Calculated properties

dissociation of adsorbed HCOOH into adsorbed CHOH and O on Rh(111) with 1.9 preadsorbed Cp ligands per nm², A = 1.57 nm²
functional: RPBE//rev-vdW-DF2
E$_a$,rev (from separately adsorbed products): 0.70 eV

ZrO$_2$ in the polar orthorhombic Pca2_1 phase, epitaxially strained to the (101) plane of the polar phase at +3% biaxial strain, in its own lowest-energy orientation
functional: r2SCAN+rVV10
unit-cell volume per cation site: 35.08 Å3
in-plane film stress, averaged over the two in-plane directions (tensile > 0): 8.8 GPa

α-cristobalite SiO$_2$(101) with a single-silanol density of 4.9 nm⁻², reaction O-AlEt2* + H2 → O-AlHEt* + C2H6 (co-reactant's ligand exchange; following O-H* + AlEt3 → O-AlEt2* + C2H6; the grafted Al is bonded to one O and one OH of the surface), simulation cell of area 1.63 nm²
functional: transition-state theory on RPBE//r2SCAN+rVV10
remark: r2SCAN+rVV10 missed its lab check on barriers
common logarithm of the reaction rate in s⁻¹ per open site under 1 Torr of reactant gas at 100 °C: -15.0
common logarithm of the reaction rate in s⁻¹ per open site under 1 Torr of reactant gas at 200 °C: -10.8
common logarithm of the reaction rate in s⁻¹ per open site under 1 Torr of reactant gas at 300 °C: -8.0
common logarithm of the reaction rate in s⁻¹ per open site under 1 Torr of reactant gas at 400 °C: -6.0

zinc-blende ZnSe (F-43m), Se on Zn's site, net spin 1 μB at charge +1 and 0 μB at charge 0
functional: HISS + one-dimensional multiphonon theory with HSE06 coupling
remark: from an extrapolated curve; such values missed their lab check badly, and real capture can be far faster
direct non-radiative multiphonon capture cross-section for holes at 300 K, defect initially in charge state 0: 6.8e-16 cm²

GB diffusion of Al in bcc Mo (along the Σ5(310)[001] STGB)
functional: DFT (r2SCAN)
remark: this method missed its lab check
total activation energy for diffusion along [001]: 2.76 eV
total activation energy for diffusion along [1$\bar{3}$0]: 2.76 eV
activation energy in the easiest direction minus the bulk value: -1.68 eV
minimum Q$_{gb}$ plus segregation energy, relative to lattice diffusion: -1.82 eV

the reaction CH3CH2OH* → CH2CH2OH* + H* on Ru(0001) precovered with 2.9 CH2CHCH2 per nm², 1.02 nm² cell
functional: RPBE//rev-vdW-DF2
remark: not checked against measurements
reaction energy with each species adsorbed separately: 0.47 eV

hydroxylated m-HfO$_2$($\bar{1}$11) slab with 2.3 singly coordinated and 2.3 bridge-bonded OH groups per nm² of surface, surface Hf atom (bonded to 6 O and H; 1.6 Å below the adsorbate-free surface's top heavy atom) beside the adsorbed product of the step O-SiH2(NEt2)* + H2O → O-SiH2(OH)* + HNEt2 (earlier: SiH2(NEt2)2 binds at O-H and loses NEt2 as HNEt2), adsorbate coverage of 0.76 per nm²
functional: PBEsol ΔSCF on r2SCAN+rVV10 geometries
remark: its lab check passed, but had no case like this; its calibration, in a metal, may not carry over; the product may have lower forms; less sure for a transition metal in a compound
E$_B$(Hf 4f7/2) (adsorbate-free surface E$_{vac}$ = 0, calibrated to one experimental line): 20.99 eV

zinc-blende GaAs (F-43m), Ga on As's site next to S on As's site, charge 0, spin 1/2, about C1 symmetry, nucleus: As with 4 Ga at 2.45 to 2.49 Å, 3.94 Å from the atom with the most spin
functional: r2SCAN on HSE06 geometries
remark: sensitive to the k-mesh; the sign means little, as η is near 1
C$_Q$(⁷⁵As): -18.6 MHz

gaseous SiHI, name: iodosilylene
functional: binary-encounter-Bethe (BEB) theory on Hartree-Fock orbitals with an ωB97M-V threshold
remark: this method missed its lab check
total electron ionization (EI) cross-section maximum: 9.65 Å²

EtSH adsorbed on fluorinated α-Al2O3(1-102), with 8.2 terminal F and 8.2 bridging F per nm², coverage 0.82 per nm², intact
functional: r2SCAN+rVV10
remark: the surface is metastable, as it has a lower form; a bond of the surface opens
surface deformation energy: 1.49 eV
deformation energy of the adsorbate: 0.06 eV
interaction energy of adsorbate and substrate frozen in their adsorbed geometries: -2.35 eV
nonlocal dispersion component of E$_{ads}$: -0.30 eV

amorphous In-Ga-Zn oxide (In:Ga:Zn = 1:4:1), O atom (bonded to 1 In, 2 Ga and 1 Zn at 1.83 to 2.11 Å), defect-free, quenched sample 7
functional: DFT (r2SCAN)
remark: such values missed their lab check; a learned potential made the glass
C_Q (e²qQ/h) of ¹⁷O: -2.70 MHz
asymmetry parameter of the nuclear quadrupole interaction: 0.26

BeSe (No. 216), cleavage fracture on (110) planes, cleaved between atomic layers 1.83 Å apart, each surface terminated by both Be and Se
functional: HSE06 on r2SCAN geometries
remark: not checked against measurements
ideal work of separation to form two surfaces relaxed with (1×1) periodicity: 1.079 J m⁻²

Si, Bi$_{Si}$-N$_{Si}$ associate, energetically preferred configuration in each charge state
functional: hybrid DFT (HSE06)
relaxation volume of the defect with charge 0: -9.0 Å3
slope of the defect formation energy versus biaxial strain in the (001) plane (tensile positive) for charge state 0: 69 meV/%
strain derivative of the defect formation energy for uniaxial stress along [110] (tensile strain positive), charge state 0, minimum over defect orientations: -43 meV/%
strain derivative of the defect formation energy for uniaxial stress along [110] (tensile strain positive), charge state 0, maximum over defect orientations: 107 meV/%

WSi$_2$ (C11b), (114)[1$\bar{1}$0] symmetric tilt GB, Ni on W site, area per solute atom of 0.82 nm²
functional: DFT (PBEsol)
remark: not checked against measurements
energy change on moving the solute from a substitutional site in bulk WSi$_2$ to the most stable segregation site: -1.70 eV

W (No. 229), gold replacing tungsten at the pure screw (1/2)⟨111⟩ dislocation, b = 1/2⟨111⟩, ξ ∥ ⟨111⟩, defect repeated periodically every 8.2 Å along the line
functional: DFT (PBEsol)
remark: the same calculation in r2SCAN missed its lab check
dislocation binding energy E$_b$ (E$_b$ > 0 means attraction): 1.32 eV

CH$_2$CHNH$_2$ adsorbed on CoSi$_2$(110) exposing both Co and Si atoms
functional: rev-vdW-DF2
shortest C-Si distance (adsorbate C, surface Si): 1.93 Å
shortest N-Co distance (adsorbate N, surface Co): 2.08 Å
d(C–H) in the adsorbate: 1.10 Å
d(C–C) in the adsorbate: 1.53 Å
d(C–N) in the adsorbate: 1.51 Å
longest nitrogen-hydrogen bond length in the adsorbate: 1.03 Å

β-Si3N4(0001) with 6.0 NH2 and 6.0 NH per nm², after 6.0 exchanges per nm² of NH2 for Cl, one impact of a neutral 50 eV Ar atom, incident along the normal, aimed at a point 0.1 Å from the highest Si atom, on a line that passes 1.00 Å from Cl 1.7 Å above the top and 0.10 Å from Si 0.1 Å below the top, slab at 0 K, depths below the host's highest atom, negative above it
functional: r2SCAN molecular dynamics
remark: one trajectory, not a mean
distance from the projectile to the nearest atom at 0.8 fs: 3.66 Å
distance from the projectile to the nearest atom at 5 fs: 3.04 Å
distance from the projectile to the nearest atom at 9.2 fs: 2.44 Å
distance from the projectile to the nearest atom at 13.4 fs: 1.91 Å
distance from the projectile to the nearest atom at 18.8 fs: 1.59 Å
distance from the projectile to the nearest atom at 25.3 fs: 2.08 Å

Ruddlesden-Popper Sr$_4$Ti$_3$O$_{10}$ in which La occupies 1 of the Sr sites and Sc occupies 1 of the Ti sites in each 2-formula-unit cell, most stable configuration found, fully relaxed cell, P1 symmetry
functional: DD-PBE0 on r2SCAN+rVV10 geometries
remark: not checked against measurements; the Ruddlesden-Popper cell can't hold tilts that may lower it
theoretical band gap E$_g$: 3.63 eV

the reaction CH2C(CH2)NCHCHN* → CH2C(CH2)N* + CHCHN* on Al-terminated NiAl(100)
functional: r2SCAN+rVV10//rev-vdW-DF2
remark: not checked against measurements
reaction energy with each species adsorbed separately: -1.66 eV

an O vacancy near the interface of Al2O3 on GaN(0001), 2.9 Å into the amorphous Al2O3 from interface 2, the N face, (000-1), of GaN against Al2O3, total charge +1, reaction: H in the O vacancy → the vacancy + H on a nearby anion
functional: r2SCAN + harmonic transition-state theory
remark: one path at one site in one model; the products have a lower arrangement; only H's modes are counted; no tunnelling; not checked against measurements
reverse H/D kinetic isotope effect at 125 °C: 3.8
reverse H/D kinetic isotope effect at 400 °C: 2.4

amorphous oxide with a metal composition of In:Ga:Zn = 10:1:1, O atom (bonded to 2 In and 1 Ga; 3.66 Å from the defect) at an O vacancy holding one H (charge -1; as H on metal; the missing O was bonded to 4 In; nearest metals In at 2.0 Å, In at 2.5 Å, In at 2.5 Å, Ga at 2.7 Å and In at 3.2 Å)
functional: DFT (r2SCAN)
remark: such values missed their lab check; a learned potential made the glass; it may ionize in a larger cell; metals trap two of the electrons, and in HSE06 such forms are almost never as stable as charge +1; includes a lasting rearrangement of the glass
C_Q (e²qQ/h) of ¹⁷O: 4.54 MHz
asymmetry parameter of the nuclear quadrupole interaction: 0.71

amorphous Ga-Zn-O with Ga:Zn = 1:1, Zn atom (bonded to 4 O; 3.83 Å from the defect) at interstitial H (charge -1; as a hydroxyl; nearest metals Ga at 2.4 Å, Ga at 2.6 Å, Zn at 2.7 Å, Ga at 2.8 Å and Ga at 2.8 Å)
functional: LAK on r2SCAN geometries
remark: such values missed their lab check; a learned potential made the glass; metals trap two of the electrons; the sign means little, as η is near 1
⁶⁷Zn quadrupole coupling constant (C_Q): -8.4 MHz

W single atom + V_S(top) in free-standing 1T-HfS$_2$ monolayer
functional: HSE06+rVV10 on r2SCAN+rVV10 geometries
remark: not checked against measurements; assumes that the spin changes freely
ΔE‡ for passage through the sheet from the most stable site: 2.52 eV

O vacancy near the interfaces of HfO$_2$ over SiO$_2$ on Si(110), in amorphous SiO$_2$, 0.2 Å from interface 1 with the upper Si(110) face, site coordinated by 2 Si
functional: TASK
remark: one site in one model; one charge is only metastable; the same calculation in HSE06 missed its lab check
+1/0 CTL with respect to the VBM of Si: -2.71 eV
0/-1 CTL with respect to the VBM of Si: 3.29 eV

the reaction Ti(CH3)Cl3* → Ti(CH2)Cl3* + H* on Al-terminated γ-TiAl(110) precovered with 8.8 Cl per nm², 1.37 nm² cell
functional: harmonic transition-state theory on rev-vdW-DF2
remark: this method missed its lab check on clean surfaces' barriers; the layer has a lower arrangement that the search missed; the surface itself rearranges; counts from the reactant's rearranged layer; the search may have missed a lower arrangement of the layer; may include a further rebuilding of the surface; the layer is metastable; may be too fast, as any rise to the separated fragments isn't counted
log₁₀ of the reaction probability per gas-surface collision at 300 °C, without blocking by the layer: -11.0

GaN, B$_{Ga}$-P$_{N}$ associate, charge +1, spin 1/2, about Cs symmetry, nucleus: Ga with 3 N at 1.92 to 1.93 Å and 1 P at 2.25 Å, 2.25 Å from the atom with the most spin, mean of 2 alike
functional: hybrid DFT (HSE06)
remark: this charge is never the stable one; the isotropic part lacks core polarization
isotropic hf interaction constant a of ⁶⁹Ga: -38.2 MHz
⁶⁹Ga anisotropic hyperfine parameter b (A∥ = a + 2b): 4.20 MHz

melt-quenched amorphous InGaZnO$_4$ (quench rate 3 K/ps), O atom (bonded to 1 Ga and 2 Zn; 3.84 Å from the defect) at an O vacancy (charge +2; the missing O was bonded to 3 Ga; nearest metals Ga at 1.6 Å, Ga at 2.1 Å, Ga at 2.7 Å, Ga at 2.7 Å and In at 3.2 Å)
functional: LAK on r2SCAN geometries
remark: such values missed their lab check; a learned potential made the glass; includes a lasting rearrangement of the glass
C_Q (e²qQ/h) of ¹⁷O: 2.85 MHz

amorphous In-Zn-O with In:Zn = 1:2, Zn atom (with a share of the trapped electrons; neighbours O at 1.98, 2.03 and 2.04 Å; nearest metal Zn at 2.35 Å; 2.24 Å from the defect) at interstitial H (charge -1; as a hydroxyl; nearest metals Zn at 2.2 Å, In at 2.5 Å, Zn at 2.5 Å, Zn at 2.6 Å and Zn at 2.7 Å)
functional: HSE06 ΔSCF on r2SCAN geometries
remark: not checked against measurements; a learned potential made the glass; it may ionize in a larger cell; metals trap two of the electrons, and in HSE06 such forms are almost never as stable as charge +1; includes a lasting rearrangement of the glass; without the cell's charged background, about 0.2 eV higher per unit of positive charge
E$_B$(Zn 2p) − ⟨E$_B$(Zn 2p, defect-free film)⟩: -0.24 eV

homogeneous gas-phase protolytic reaction between Rh(CH$_3$O)$_2$Cl and CH$_3$OH producing Rh(CH$_3$O)$_3$ and HCl
functional: transition-state theory with Eckart tunneling on r2SCAN-D4//ωB97X-D3(BJ)
remark: the same calculation in ωB97M-V missed its lab check on rates
base-10 logarithm of the limiting high-pressure rate constant k$_∞$ in cm³ molecule⁻¹ s⁻¹ at 100 °C: -20.1
base-10 logarithm of the limiting high-pressure rate constant k$_∞$ in cm³ molecule⁻¹ s⁻¹ at 200 °C: -18.9
base-10 logarithm of the limiting high-pressure rate constant k$_∞$ in cm³ molecule⁻¹ s⁻¹ at 300 °C: -18.1
base-10 logarithm of the limiting high-pressure rate constant k$_∞$ in cm³ molecule⁻¹ s⁻¹ at 400 °C: -17.5

4H-SiC, Be$_{Si}$-Cl$_{C}$ associate, 4H polytype, charge 0, spin 1/2, on the hexagonal site of C and the quasi-cubic site of Si, about C1 symmetry, nucleus: C with 4 Si at 1.83 to 1.90 Å, 1.83 Å from the atom with the most spin, the higher in isotropic coupling's size of 2 such
functional: hybrid DFT (HSE06)
carbon-13 contact hyperfine coupling: 25.9 MHz
axial component b of the carbon-13 hyperfine tensor (A∥ = a + 2b): 2.14 MHz
atomic spin population (Voronoi partitioning): 0.032 electrons
spin-up minus spin-down s occupation in the atom's PAW sphere: 0.003 electrons
p contribution to the site's PAW-sphere spin magnetisation: 0.005 electrons

H/Ge(100)-(2×1) (1 ML, one H per dimer atom), Sn atom (in C6H18N3Sn; bonded to 3 N, and to Ge of the surface) of the adsorbed product of the step Ge-H* + Sn(NMe2)4 → Ge-Sn(NMe2)3* + HNMe2, adsorbate coverage of 0.78 per nm²
functional: HSE06 ΔSCF on r2SCAN+rVV10 geometries
remark: its lab check passed, but had no case like this; its calibration, in a metal, may not carry over; the product may have lower forms
E$_B$(Sn 3d5/2) (adsorbate-free surface E$_{vac}$ = 0, calibrated to one experimental line): 490.17 eV

Al$_3$Ni$_2$ (No. 164), gold diffusion via vacancies, replacing aluminum, with an aluminum-site vacancy as its partner
functional: optB86b-vdW on r2SCAN geometries
remark: not checked against measurements; the host rearranges differently round the pair and the lone vacancy; in the lowest pair an atom of Ni has filled the Al vacancy and left its own site empty
solute–vacancy binding enthalpy at 0 K (positive when the pair is bound): 0.31 eV